Q: What does optB88-vdW//r2SCAN+rVV10 give for the reaction [C4H11O3P]* + Ru(tmm)(CO)3 → [C4H11O3P]Ru(tmm)(CO)2* + CO (Ru(tmm)(CO)3 = tricarbonyl(trimethylenemethane)ruthenium) at a full inhibitor layer of butylphosphonic acid (bound by BuPO3H2 + OH* → PC4H10O3* + H2O; 4.5 per nm²) on hydroxylated monoclinic ZrO2(-111) with 4.5 bridging OH nm⁻² (supercell area of 1.33 nm²) (remark: not checked against measurements; the reference layer relaxed to a lower form)?
A: The adsorbed-product state energy with respect to the isolated reactants is 1.22 eV.

Task: estimate the detailed balance with unit sticking on optB88-vdW//rev-vdW-DF2 result for CH2NH* on Si-terminated CoSi2(111) (remark: the same calculation in rev-vdW-DF2 missed its lab check on binding energies).
Answer: log10(k_des/s⁻¹) at 200 °C 2.0, log10(k_des/s⁻¹) at 300 °C 4.7 and log10(k_des/s⁻¹) at 400 °C 6.6

Q: What does r2SCAN+rVV10 give for the reaction O-H* + SiMe3(OEt) → O-SiMe2(OEt)* + CH4 (first ligand exchange) on a-SiO2 with 4.1 OH/nm² (surface supercell of 1.45 nm²) (remark: one patch of a glass that a learned potential made; the saddle covers only part of the step)?
A: The R(H-C) in the transition-state geometry, new bond is 1.22 Å, the R(Si-O) in the transition-state geometry, new bond is 3.15 Å, the TS bond length of the O–H bond that is cleaved is 1.50 Å, the TS bond length of the Si–C bond that is cleaved is 2.10 Å and the lower bound on ν_imag at the transition state is 315 cm⁻¹.

Q: What does ωB97M-V//ωB97X-D3(BJ) give for gaseous MoCp(NH2)⁻ (anion of: amido(cyclopentadienyl)molybdenum)?
A: The ground-state spin multiplicity (2S + 1) is 2.

Q: What does HSE06 give for C-site F neighboring Si-site As in 4H-silicon carbide (space group P6_3mc) (energetically preferred configuration in each charge state) (remark: not checked against measurements)?
A: The shift of the defect formation energy on -1.5% hydrostatic volume change, q = +2, Fermi level pinned at the valence band maximum is 159 meV, the shift of the defect formation energy on +1.5% hydrostatic volume change, q = +2, Fermi level pinned at the valence band maximum is -159 meV, the ΔE_form (+2% biaxial strain, (001) plane, q = +2, E_F at VBM) is -298 meV, the formation energy at -1% strain under [100] uniaxial stress relative to the unstrained crystal, charge state +2, energetically most favourable orientation, Fermi level at the valence band maximum is 144 meV and the formation energy at +1% strain under [100] uniaxial stress relative to the unstrained crystal, charge state +2, energetically most favourable orientation, Fermi level at the valence band maximum is -71 meV.

Task: estimate the RPBE//rev-vdW-DF2 result for CHC(C)O* on Ru(10-15) (remark: the same calculation in rev-vdW-DF2 missed its lab check).
Answer: formation energy (gas-phase references: CH4, H2O, H2) 4.60 eV

Task: estimate the optB86b-vdW on r2SCAN geometries result for Al in solid solution in WSi2 (tungsten disilicide) (space group I4/mmm) (chemical potentials bounded by the elemental phases or spontaneous vacancy formation, competing compounds not considered) (remark: the same calculation in r2SCAN missed its lab check; may not be converged with the cell's size; this route is in doubt).
Answer: Q (V_Si mechanism, equilibrium, W-rich, from the most stable site) 2.23 eV and equilibrium activation energy for diffusion by the Si vacancy mechanism, relative to its most stable site (Si-rich limit) 2.69 eV

Q: What does detailed balance with unit sticking on optB88-vdW//rev-vdW-DF2 give for SiH2(CH3)2* on Mo(110) (remark: the same calculation in rev-vdW-DF2 missed its lab check on binding energies; some starts fell apart, so it may be short-lived)?
A: The log10(k_des/s⁻¹) at 200 °C is -4.3, the log10(k_des/s⁻¹) at 300 °C is -0.7 and the log10(k_des/s⁻¹) at 400 °C is 1.9.

Q: What does LAK give for Ti on Si's site in a stack of amorphous SiO2 between Mo(110) electrodes with 1.8 more O per nm² (2.5 Å from the electrode's outer plane at interface 1, at a site bonded to 4 O, 8.9×10¹³ per cm²) (remark: one site in one model; includes another atom's leaving its site)?
A: The defect-to-electrode electron transfer (Bader charge analysis) is -0.49 and the Bader charge of the Ti atom is 1.80 e.

Task: estimate the scalar-relativistic PBE0 result for an isolated C⁰–Sc⁰ atom pair (state: lowest found, energy reference: free atoms) (remark: not checked against measurements).
Answer: interatomic potential at 0.1 Å 9321.4 eV, interatomic potential at 0.125 Å 6550.8 eV, interatomic potential at 0.15 Å 4840.0 eV, interatomic potential at 0.2 Å 2870.3 eV, interatomic potential at 0.25 Å 1809.9 eV and interatomic potential at 0.3 Å 1196.9 eV

Task: estimate the ωB97M-V//ωB97X-D3(BJ) result for the gas-phase dissociation Ge(OH)(OtBu)⁻ → Ge(OH)⁻ + OtBu (remark: not checked against measurements).
Answer: ΔE of dissociation at 0 K 3.60 eV

Q: What does LAK on r2SCAN geometries give for an In atom (with a share of the trapped electrons; neighbours O at 2.09, 2.15, 2.34 and 2.37 Å; nearest metal Zn at 3.14 Å; 1.75 Å from the defect) at an O vacancy (charge 0; the missing O was bonded to 2 In and 1 Zn; nearest metals In at 1.7 Å, In at 1.9 Å, Zn at 2.1 Å, In at 3.4 Å and In at 3.5 Å) in a-InGaZnO (In:Ga:Zn = 10:1:1) (remark: such values missed their lab check, which had only other elements; a learned potential made the glass; it may ionize in a larger cell)?
A: The nuclear quadrupole interaction constant C_Q(¹¹⁵In) is 219 MHz and the asymmetry parameter η of the electric field gradient tensor is 0.60.

Q: What does ωB97M-V/SMD//B3LYP-D4 give for the fifth transition state in the aqueous cleavage of the Si-N bond of Si(NH2)2F-NHSiH3 (a cluster model of silicon nitride) by water (3 further explicit waters, in pure water, associative path; at this point: Si-N breaks) (remark: the vibrations don't confirm a saddle)?
A: The WBI(Si–N_leaving) is 0.16, the partial charge on the central Si from IAO population analysis is 1.83 e and the IAO charge on the leaving N is -0.98 e.

Q: What does r2SCAN give for an In atom (bonded to 5 O; to 6 O without the defect; 2.32 Å from the defect) at an O vacancy (charge +2; the missing O was bonded to 2 In and 2 Ga; nearest metals Ga at 2.2 Å, In at 2.3 Å, Ga at 2.3 Å, In at 2.7 Å and Zn at 3.0 Å) in amorphous InGaZnO4 (remark: not checked against measurements; a learned potential made the glass; includes a lasting rearrangement of the glass; without the cell's charged background, about 0.2 eV higher per unit of positive charge; with the core hole its sign may differ)?
A: The initial-state In 1s core-level shift (CLS) from the mean In binding energy in the defect-free film is 0.41 eV and the initial-state chemical shift of the In 1s XPS binding energy from the same atom's defect-free value is 0.38 eV.

Q: What does one-shot HSE06 on r2SCAN+rVV10 orbitals and geometries give for a free-standing Hf0.5Zr0.5O2 slab (parent phase: polar orthorhombic Pca21, orientation: (111), cation layers: 5) (1×2 slab, polar along c, layer-by-layer Hf/Zr ordering, each 91 Å² cell carrying 3 added OH⁻ on its positive face and as many H⁺ on its negative face) (remark: not checked against measurements; sensitive to the arrangement of H; the k-mesh can miss a band edge)?
A: The ionization potential of the positively poled surface is 7.09 eV, the VBM depth below the vacuum level of the negative polar face is 6.30 eV, the electron affinity of the positive polar surface is 1.98 eV, the electron affinity E_vac − E_C on the side with negative bound polarization charge is 1.18 eV and the computed energy gap (counting any surface states) is 5.1 eV.

Q: What does PBEsol give for the P21/c monoclinic phase of Hf0.5Zr0.5O2 with Al dopants on 6.25% of cation sites and Ta co-dopants on 6.25% (unstressed, disorder represented by a single Hf14Zr14Al2Ta2O64 quasirandom cell) (remark: not checked against measurements)?
A: The average high-frequency dielectric constant ε_∞ is 5.11.

Task: estimate the HSE06 on r2SCAN geometries result for a Zn atom (neighbours O at 1.90, 1.92 and 1.98 Å; H at 1.72 Å; nearest metal Ga at 2.85 Å; 1.72 Å from the defect) at interstitial H (charge 0; as H on metal; nearest metals Zn at 1.6 Å, Zn at 1.7 Å, Zn at 2.6 Å, Zn at 2.7 Å and Ga at 3.3 Å) in a-Ga-Zn-O (cation ratio Ga:Zn = 1:5) (remark: a learned potential made the glass; the structure isn't a minimum in HSE06; the isotropic part lacks core polarization; this form is never the stable one in HSE06).
Answer: isotropic ⁶⁷Zn hyperfine coupling constant -50.0 MHz, smallest-magnitude principal value of the ⁶⁷Zn hyperfine tensor -39.9 MHz, intermediate-magnitude principal value of the ⁶⁷Zn hyperfine tensor -48.8 MHz and principal ⁶⁷Zn HFCC (largest in magnitude) -61.5 MHz

Task: estimate the r2SCAN+rVV10//rev-vdW-DF2 result for SiF3 adsorbed on Si-terminated Mo5Si3(110) (remark: the same calculation in rev-vdW-DF2 missed its lab check).
Answer: formation energy (gas-phase references: HF, SiH4, H2) -5.01 eV

Q: What does r2SCAN+rVV10 give for the reaction pyridine → C5H5N(H)* (in which the surface's O-H bond parts, with what it took from the surface in brackets) on amorphous Ta2O5 with 4.7 OH per nm² (1.27 nm² cell) (remark: this method missed its lab check on barriers; from a constrained structure, not a true saddle; one patch of a glass that a learned potential made; the slab has a lower form)?
A: The activation barrier from the adsorbed state is 0.28 eV and the apparent barrier (transition state vs. separated reactants) is -1.17 eV.

Q: What does scalar-relativistic CCSD(T) give for an isolated Cs⁰–Pt⁰ atom pair (head-on approach along the lowest potential curve found, at the stated c.m. energy) (remark: not checked against measurements; less sure, as one determinant describes the pair poorly)?
A: The distance of closest approach at 1000 eV is 0.776 Å.

Task: estimate the r2SCAN+rVV10 result for a surface W atom (bonded to 10 W, and to N of the adsorbate; level with the adsorbate-free surface's top heavy atom; one of 4 alike) beside reacted NO (split into N (on W) and O (on W)) on pristine tungsten (110) substrate (coverage = 0.88/nm2) (remark: other products may be lower).
Answer: d_min(W–W) 2.70 Å, maximum W–W bond length 3.20 Å and W–N(ads) bond length 1.95 Å

Task: estimate the r2SCAN+rVV10 result for wurtzite ZnO with Ca on 33.3% of the cation sites (stress-free, one quasi-random Zn32Ca16O48 cell).
Answer: average Bader charge of Zn 1.26 e, average Bader charge of Ca 1.53 e and average Bader charge of O -1.35 e

Task: estimate the PBE0-D3(BJ) result for the gas-phase reaction Al(OiPr)3 + H2S → Al(OiPr)2(SH) + iPrOH.
Answer: modulus of the imaginary harmonic frequency of the transition structure 668 cm⁻¹, breaking S-H bond length in the transition state 1.510 Å, breaking Al-O bond length in the transition state 1.783 Å, d(O-H) of the forming bond in the transition state 1.411 Å and d(Al-S) of the forming bond in the transition state 2.449 Å

Q: What does r2SCAN-D4//ωB97X-D3(BJ) give for the gas-phase dissociative electron attachment e⁻ + GeMe3(CH2tBu) → GeMe2(CH2tBu)⁻ + CH3 (remark: not checked against measurements)?
A: The thermodynamic threshold energy at 0 K is 1.85 eV.